First-principles data

r2SCAN run on Ru2CuAl [Pmm2] finished: theoretical band gap = 0.00 eV
PBE0 run on Sc2AlN3 [I4/mmm], uniaxial [001] strain of +3% finished: theoretical band gap = 2.11 eV